[ωB97M-V with measured sublimation enthalpies and rev-vdW-DF2's formation energy of the solid] the reaction 2 Ni(dmap)2(g) + SiH3N(CH3)2(g) → Ni2Si(s) + 4 CH3N(CH3)CH2C(CH3)O(g) + CH3NCH2(g) + 4 H2(g), dmap: 1-dimethylamino-2-propoxide (remark: this method missed its lab check): reaction enthalpy ΔH at T = 298 K = 0.96 eV
[ωB97X-D3(BJ)] the transition state of the gas-phase oxidative addition Fe(CO)4 + H2 → FeH2(CO)4, singlet path, step 2 of 2: d(H–H) of the breaking bond = 1.07 angstrom, Mayer bond order of the H-H bond cleaved in the reaction = 0.37, distance between the Fe and H atoms that become bonded in the reaction = 1.54 angstrom, MBO(Fe–H) for the bond formed during the reaction = 0.52
[a collision-limit estimate on ωB97M(2)//PBE0-D3(BJ)] gas-phase reaction GaF2Cl → GaF2 + Cl (remark: not checked against measurements): log10 of the upper-bound first-order rate constant (s⁻¹) in the high-pressure limit at 200 °C = -27.4, log10 of the upper-bound first-order rate constant (s⁻¹) in the high-pressure limit at 300 °C = -19.7, log10 of the upper-bound first-order rate constant (s⁻¹) in the high-pressure limit at 400 °C = -14.3
[r²SCAN+rVV10] a single Ru adatom on one layer of pseudomorphic Ag on Ru(0001) (remark: this method missed its lab check on metal adatoms; the added element's arrangement is assumed): Ead, free-atom reference (negative for exothermic adsorption) = -2.762 eV
[RPBE on rescaled rev-vdW-DF2 geometries] substitutional H at the Si site 4.4 Å below the Co/Si-terminated CoSi(100) surface, H sits at the side of the vacancy, whose formation is included (remark: the same calculation in rev-vdW-DF2 missed its lab check on pure metals; the clean slab may be magnetic): substitution energy (H taken from gaseous ½ H2, Si returned to solid Si) = 2.09 eV
[RPBE on rescaled PBEsol geometries] cubic Cu (#225), ledge along [011] on the (100)-oriented surface, unreconstructed, monatomic step, from vicinal (11 -1 1), terrace width 13.9 Å (remark: the same calculation in r2SCAN+rVV10 missed its lab check): step energy per repeat unit along the edge = 118 meV, step line energy = 45.4 meV/Å
[HSE06 on r²SCAN+rVV10 geometries] slab model of the orthorhombic Pca21 HfO2 (100) surface (free-standing, 6 cation layers), polar axis along c, under +1.5% biaxial strain, clean surfaces (remark: not checked against measurements; it may have no barrier to the lower form; only metastable; the k-mesh can miss a band edge): χ (bulk CBM, two-surface average) = 2.68 eV
[HSE06 on r²SCAN geometries] cubic InP (#216), intrinsic stacking fault (ISF) on (111), supercell of reduced length (remark: the same calculation in r2SCAN missed its lab check on alloys): planar fault energy = 16.4 mJ/m²
[ωB97M-V//ωB97X-D3(BJ)] gas-phase ion-pair formation e⁻ + BMe(NH2)2 → B(NH2)2⁺ + CH3⁻ + e⁻ (remark: not checked against measurements): thermochemical onset at 0 K = 10.15 eV
[LAK on r²SCAN geometries] amorphous-phase InGaZnO4, O atom (bonded to 2 Ga and 1 Zn; 3.00 Å from the defect) at an O vacancy (charge +2; the missing O was bonded to 1 Ga and 2 Zn; nearest metals Zn at 1.9 Å, Ga at 2.1 Å, Zn at 2.6 Å, Zn at 2.8 Å and Zn at 3.3 Å) (remark: such values missed their lab check; a learned potential made the glass): C_Q(¹⁷O) = 4.73 MHz
[r²SCAN on HSE06 geometries] hafnon (HfSiO4), H(i)-H(i), charge -1, spin 1/2, about C2 symmetry, nucleus: Si with 2 H at 1.58 Å and 4 O at 1.70 to 1.74 Å, 1.58 Å from the atom with the most spin (remark: this charge is never the stable one; the isotropic part lacks core polarization): A_iso(²⁹Si) = 24.0 MHz, ²⁹Si dipolar hyperfine coupling T (A∥ = a_iso + 2T) = -13.3 MHz
[GGA-PBEsol] single missing O atom in a stack of amorphous HfO2 between two TiN(111) electrodes with 5.2 further O atoms per nm², distance to the outermost electrode plane 1.3 Å, interface 1, neighbours: 1 Hf, 3 Ti, sheet density 8.6×10¹³ cm⁻² (remark: one site in one model; the defect moves or rebonds away from this site): electron transfer to the electrode from the defect (QTAIM/Bader), number of electrons = 1.27